formula & symmetry & case & functional & remark & result \\
\hline
saddle point of the gas-phase protolysis reaction MoOF$_{4}$ + CH$_{3}$CH(CH$_{3}$)OH → MoO(CH$_{3}$CH(CH$_{3}$)O)F$_{3}$ + HF & - & singlet path & ωB97X-D3(BJ) & - & length of the Mo-F bond being cleaved 2.21 Å; Mayer bond order (MBO) of the Mo–F bond being broken 0.42; length of the H-O bond being cleaved 1.18 Å; Mayer bond order (MBO) of the H–O bond being broken 0.49; forming Mo–O bond length 2.02 Å; BO_Mayer(Mo–O) of the forming bond 0.67 \\
bare Ag(111) & - & ordered monolayer of the phosphonic acid C12H24F3O3P (R-PO(OH)2 → RPO3H* + ½ H2, R = 12,12,12-trifluorododecyl), 4.63 molecules per nm², 1 per cell & optB88-vdW on rev-vdW-DF2 geometries & not checked against measurements; noisy by about 0.05 eV & work function of the bare surface 4.80 eV \\
w-aluminum nitride & - & yttrium–zinc defect pair (YAl–ZnAl), charge 0, spin 1/2, about Cs symmetry, nucleus: Y with 5 N at 2.14 to 2.82 Å, part of the defect, 2.17 Å from the atom with the most spin & HSE06 & the isotropic part lacks core polarization & smallest-magnitude principal component of A(⁸⁹Y) -1.32 MHz; yttrium-89 principal hyperfine coupling of intermediate magnitude -2.12 MHz; ⁸⁹Y hyperfine A-tensor eigenvalue of largest magnitude -28.9 MHz \\
CH$_{3}$_ad on the mixed Co–Si termination of CoSi(100) already covered by Si adatoms at an areal density of 13.7 nm⁻² & - & 1.17 nm² cell & RPBE//rev-vdW-DF2 & the same calculation in rev-vdW-DF2 missed its lab check on clean surfaces & binding energy to the surface (negative if bound) -2.58 eV; shift in adsorption energy vs. the clean surface (positive if weaker) -0.80 eV \\
ordered Mg$_{0.5}$Zn$_{0.5}$Se & P$\bar{4}$m2 & magnesium-site tin (SnMg), an ordered alloy, with the pure elements as reservoirs & HSE06 & not checked against measurements & formation energy with the Fermi level at midgap 3.04 eV; most stable charge state with the Fermi level at midgap 2 e; ΔE$_{f}$(q = +2) with the Fermi energy at the VBM 0.10 eV; ΔE$_{f}$(q = +1) with the Fermi energy at the VBM 1.60 eV; ΔE$_{f}$(q = 0) with the Fermi energy at the VBM 3.40 eV \\
amorphous InZnO_x (In/Zn = 2/1) & - & In atom (bonded to 6 O; 3.00 Å from the defect) at an O vacancy with one H 3.1 Å away (charge -1; as H on metal; the missing O was bonded to 3 In; the metals nearest to the vacant site are In at 1.5 Å, In at 2.1 Å, In at 2.4 Å, Zn at 2.4 Å and In at 3.6 Å) & HSE06 on r2SCAN geometries & such values missed their lab check, which had only other elements; a learned potential made the glass; it may ionize in a larger cell; metals trap two of the electrons, and in HSE06 such forms are almost never as stable as charge +1; includes a lasting rearrangement of the glass & ¹¹⁵In quadrupolar coupling constant C_Q -218 MHz \\
MnCl2(10-14) & - & reaction Mn* + 2 Cl* + 2 Hacnac(g) → Mn vacancy + Mn(acnac)2(g) + 2 HCl(g) (acnac = 4-iminopent-2-en-2-olate) at a top Mn atom (originally bonded to 5 Cl), 1.58 nm² cell & rev-vdW-DF2//r2SCAN+rVV10 & r2SCAN+rVV10 missed its lab check on which materials etch; a structure isn't fully relaxed; another spin state is close in energy & energy change of the overall reaction per etched atom 2.14 eV \\
unsupported ultrathin film of rutile-phase TiO$_{2}$ (P42/mnm) consisting of 6 cation planes parallel to (110) & - & 2×1 cell, bare, doped with 1 Ta for Ti and 1 N for O per 38 Å² cell, dopants in the outermost cation layer & LDA on r2SCAN+rVV10 geometries & the same calculation in r2SCAN+rVV10 missed its lab check & segregation energy relative to the film midplane, with E$_{seg}$ < 0 meaning segregation is favourable -0.423 eV per Ta \\
solution-phase oxidation by ClO⁻ of the Ge–Si linkage in GeH$_{2}$(OH)–SiH$_{3}$ (a cluster mimicking SiGe, with water as solvent) & - & 3 further explicit waters, etchant at 1 mol/L, multistep oxidation & ωB97M-V/SMD//B3LYP-D4 & this method missed its lab check & ΔG(separated reactants → reactant complex) at 25 °C 23.3 kJ/mol; ΔG$_{IM}$ relative to the sum of the isolated reactants (adduct intermediate, T = 25 °C) 32.7 kJ/mol; free energy of the second transition state with respect to the isolated reactants, Si–O bond making, Ge–Si bond breaking and O–Cl bond breaking, 25 °C 45.5 kJ/mol; free energy of the product complex with respect to the isolated reactants at 25 °C -412.2 kJ/mol \\
beta-Ga2O3 & C2/m & Br on O's site, charge +2, spin 1/2, on the O site with 3 Ga at a mean 1.91 Å, about C1 symmetry, nucleus: Ga with 6 O at 1.90 to 2.08 Å, 2.08 Å from the atom with the most spin & PBEsol on HSE06 geometries & this charge is never the stable one & C$_{Q}$(⁶⁹Ga) 10.8 MHz; Voronoi spin population of the atom -0.004 electrons \\
Cl-adsorbed Si(111) (θ = 1.3 Cl/nm², clean starting surface: 2×2 with adatoms and rest atoms) & - & removal of one surface atom as SiCl2(g), 1.53 nm² cell & r2SCAN+rVV10 & not checked against measurements; an upper bound & energy of removal at the most favourable site found, using surface ligands where any are needed 4.22 eV \\
the gas-phase reaction HfCpCl3 + B(OH)(OSiH3)2 → Hf(OB(OSiH3)2)Cl3 + CpH & - & second reactant: a molecular model of boron's hydroxyl; surface modeled: silica & PBE0-D3(BJ)//ωB97X-D3(BJ) & not checked against measurements; another of the model's groups binds in the highest saddle, which may lie too low; part of the path wasn't followed, so the barrier may be higher & singlet TS enthalpy relative to isolated reactants (T = 298 K) 59.6 kJ/mol \\
amorphous InGaO_x (In/Ga = 2/1) & - & O atom (bonded to 3 In and 1 Ga; 3.06 Å from the defect) at an O vacancy holding one H (charge -1; as H on metal; the missing O was bonded to 2 In and 2 Ga; nearest metals In at 1.6 Å, In at 2.0 Å, Ga at 2.2 Å, Ga at 3.0 Å and Ga at 3.3 Å) & r2SCAN & such values missed their lab check; a learned potential made the glass; it may ionize in a larger cell; metals trap two of the electrons, and in HSE06 such forms are almost never as stable as charge +1; includes a lasting rearrangement of the glass & ¹⁷O quadrupole coupling constant (C_Q) 2.93 MHz; quadrupole asymmetry parameter η 0.53 \\
HfZrO4 & Pc & La on Zr's site next to W on Hf's site, polar orthorhombic phase, Hf and Zr in alternate (001) planes, charge -3, spin 1, about C1 symmetry, nucleus: O with 1 Hf at 2.02 Å, 1 W at 2.10 Å and 1 La at 2.40 Å, 2.1 Å from the atom with the most spin & HSE06 & - & smallest-magnitude principal value of the ¹⁷O hyperfine tensor -1.23 MHz; intermediate-magnitude principal value of the ¹⁷O hyperfine tensor 4.20 MHz; ¹⁷O A-tensor eigenvalue of largest magnitude -4.71 MHz; A$_{iso}$^core(¹⁷O) 2.37 MHz \\
I abstraction from adsorbed SiI$_{3}$N(C(CH$_{3}$)(NCH$_{3}$))(CH$_{3}$), giving SiI$_{2}$N(C(CH$_{3}$)(NCH$_{3}$))(CH$_{3}$)* and I*, on Sc/Si-terminated ScSi(010) (axes c < a < b) & - & - & RPBE//rev-vdW-DF2 & it probably has a faster way to split; no saddle, as the path falls straight to the products; a reactant or product has no intact minimum; further bonds break past the saddle & maximum energy along the proposed reaction path, relative to the gas-phase reactant -0.36 eV \\
individual Re atom on the (100) surface of W & - & - & r2SCAN+rVV10 & this method missed its lab check on barriers; the slab's magnetism may be an artefact & activation energy for adatom hopping along the easiest direction 2.393 eV; hopping diffusion barrier E$_{hop}$ along the next-easiest direction after the easiest 2.405 eV; energy barrier for the exchange mechanism with a surface atom 2.165 eV \\
A-lanthanum oxide & - & germanium–vacancy defect pair (GeLa–VO), charge -1, on the O site with 4 La at 2.37 to 2.45 Å, atom: O with 3 La at 2.29 to 2.33 Å, 3.3 Å from the defect & HSE06 ΔSCF on r2SCAN geometries & such values missed their lab check & oxygen 1s core-electron binding energy minus its value at the same site in the defect-free lattice -0.63 eV; O 1s core-level binding energy shift relative to the average over O sites in the perfect crystal -0.50 eV \\
diamond-cubic germanium & Fd$\bar{3}$m & silicon–silicon defect pair (SiGe–SiGe), at the measured lattice, charge 0, D3d symmetry, local vibrational mode: the 3rd highest of 3, shared by the defect's Si and Si, 2-fold degenerate & RPBE & - & ω$_{harm}$ (64-site cell, 1 k-point) 358 cm⁻¹ \\
exchange reaction Pt(CH$_{2}$CHCH$_{2}$)$_{2}$(g) + SiCl(CH$_{3}$)$_{3}$(g) → Pt(CH$_{2}$CHCH$_{2}$)Cl(g) + Si(CH$_{2}$CHCH$_{2}$)(CH$_{3}$)$_{3}$(g) & - & - & ωB97M-V//ωB97X-D3(BJ) & not checked against measurements & ΔH of reaction at 298 K 90.4 kJ/mol; ΔG$_{rxn}$ (100 °C, 1 bar) 75.6 kJ/mol; ΔG$_{rxn}$ (200 °C, 1 bar) 72.7 kJ/mol; ΔG$_{rxn}$ (300 °C, 1 bar) 70.0 kJ/mol; ΔG$_{rxn}$ (400 °C, 1 bar) 67.5 kJ/mol \\
Zr substituting for one W atom at a depth of 5.1 Å in Si-terminated tetragonal WSi$_{2}$(112) & - & - & RPBE on rescaled rev-vdW-DF2 geometries & the same calculation in rev-vdW-DF2 missed its lab check on pure metals & formation energy of substitutional Zr on the W site (referenced to the elemental solids) 0.39 eV \\
H_i in a-In-Ga-Zn-O (In:Ga:Zn = 3:2:1) & - & 174-atom sample no. 4 & HSE06 (relaxed in HSE06) + transition-state theory with r2SCAN prefactors & a learned potential made the glass; the activation energy is too high, to judge by measurements & log10 diffusion coefficient (cm²/s) of the defect with charge +1 at T = 400 °C -10.4 \\
self-trapped holes (a peroxide at charge +2) in amorphous InGaZnO4 (cooled at 270 K/ps) & - & on atoms within a few Å of an O site at the top of the valence band, originally bonded to Zn at 1.94 Å, Zn at 1.99 Å, Zn at 2.00 Å, In at 2.22 Å, Fermi level at the conduction band minimum, against the perfect film & HSE06 & a learned potential made the glass; not checked against measurements, and a related check on crystals missed; a single hole may be bound too weakly; one site in one model; includes a lasting rearrangement of the glass & E^f (q = +1) 1.57 eV \\
bulk AlN (P63mc) in which selenium occupies 2.78% of the nitrogen positions (impurity density 1.3×10²¹ cm⁻³) & - & periodic array of neutral dopants, at the undoped r2SCAN lattice, site symmetry m, no spin-orbit coupling & HSE06 on r2SCAN geometries & not checked against measurements; one dopant per cell can't show mixed charge states & number of delocalized host-band carriers per dopant atom 0.00 \\
the aqueous cleavage of the Si-O bond of SiF3-OZr(OH)3 (a cluster model of a silicate of Zr) by HF with H3O⁺ & - & 3 further explicit waters, etchant at 1 mol/L, its parts already together, associative path & PBE0-D3(BJ)/SMD//B3LYP-D4 & this method missed its lab check; includes the metal's uptake of water; the metal may hold too few waters; forms with a further bridge, which can be much lower, were left out & ΔG(separated reactants → reactant complex) at 25 °C -49.6 kJ/mol; ΔG$_{TS1}$ referenced to the separate reactants (Si–F bond making and H transfer, T = 25 °C) -31.7 kJ/mol; ΔG of the first intermediate (adduct) vs. separated reactants at 25 °C -61.8 kJ/mol; ΔG‡(TS2, H transfer) measured from the separated reactants at 25 °C -32.7 kJ/mol; relative Gibbs energy of the adduct INT2 (25 °C, separated reactants as zero) -42.3 kJ/mol; G(TS3, Si-O forming) − G(separated reactants) at 25 °C -29.4 kJ/mol \\
amorphous SiO$_{2}$ with a surface OH density of 4.1 nm⁻² & - & reaction O-H* + O-Sn(OH)3* → (O)2Sn(OH)2* + H2O (condensation; following O-H* + SnCl4 → O-SnCl3* + HCl and then O-SnCl3* + H2O → O-SnCl2(OH)* + HCl and then O-SnCl2(OH)* + H2O → O-SnCl(OH)2* + HCl and then O-SnCl(OH)2* + H2O → O-Sn(OH)3* + HCl; the grafted Sn is bonded to one O and one OH of the surface), 1.45 nm² cell & r2SCAN+rVV10 & one patch of a glass that a learned potential made & TS bond length of the new H-O bond 1.35 Å; TS bond length of the new Sn-O bond 2.16 Å; TS bond length of the scissile O-H bond 1.12 Å; TS bond length of the scissile Sn-O bond 2.07 Å; lower bound on the imaginary frequency of the transition state 612 cm⁻¹ \\
bare TiN(100) & - & one impact of a neutral 25 eV Xe atom, incident along the normal, on a line that passes 1.08 Å from N at the top and 1.12 Å from Ti 0.2 Å below the top, slab at 0 K, at the moment of the greatest force on the projectile & RPBE on r2SCAN geometries & not checked against measurements; one trajectory, not a mean & relative potential energy (reference: substrate at rest, projectile far from the surface) 11.76 eV \\
titanium carbide & Fm$\bar{3}$m & vacancy-mediated indium diffusion, on C's site, paired with a vacancy of C & optB86b-vdW on r2SCAN geometries & not checked against measurements & vacancy–solute binding energy, positive for attraction 0.12 eV \\
3C-silicon carbide & - & hydrogen interstitial (H$_{i}$), net spin 1 μB at charge 0 and 0 μB at charge -1, in a metastable form at charge 0 & HSE06 + one-dimensional multiphonon theory & one charge is never the lowest (negative U); such values missed their lab check badly, and real capture can be far faster & direct multiphonon electron capture cross-section at 300 K, charge state 0 5.4e-16 cm²; direct multiphonon electron capture cross-section at 150 K, charge state 0 5.6e-16 cm²; direct multiphonon electron capture cross-section at 450 K, charge state 0 7e-16 cm²; direct multiphonon rate coefficient for electron capture at T = 300 K into the defect with initial charge q = 0 1.1e-08 cm³/s; thermal activation energy of σ$_{n}$ near 300 K, electron capture at q = 0 0.01 eV \\
amorphous InGaO_x (In/Ga = 1/1) & - & Ga atom (bonded to 5 O at 1.84 to 2.02 Å), defect-free, quenched sample 5 & HSE06 on r2SCAN geometries & such values missed their lab check; a learned potential made the glass; the sign means little, as η is near 1 & ⁷¹Ga C_Q -9.2 MHz \\
bare GaAs(110) & - & surface As atom (bonded to 3 Ga, and to Sn of the adsorbate; 0.4 Å below the adsorbate-free surface's top heavy atom) beside intact adsorbed Sn(NMe2)4, coverage 0.74 per nm² & r2SCAN on r2SCAN+rVV10 geometries & partly dissociated, with a bond stretched by over 18% & As Bader charge (ground state) -0.77 e; Q$_{Bader}$ of As (final state, incl. core-hole charge) -0.81 e \\
Ru2Al3 & I4/mmm & - & RPBE on rescaled r2SCAN geometries & - & bulk density of states at the Fermi energy 0.265 states/(eV atom) \\
interstitial hydrogen in amorphous gallium zinc oxide (Ga:Zn = 2:1) & - & 168-atom sample no. 8 & HSE06 (relaxed in HSE06) + transition-state theory with r2SCAN prefactors & a learned potential made the glass; the activation energy is too high, to judge by measurements & log10 diffusion coefficient (cm²/s) of the defect with charge +1 at T = 100 °C -17.4; log10 diffusion coefficient (cm²/s) of the defect with charge +1 at T = 200 °C -14.0; log10 diffusion coefficient (cm²/s) of the defect with charge +1 at T = 300 °C -11.8; log10 diffusion coefficient (cm²/s) of the defect with charge +1 at T = 400 °C -10.2 \\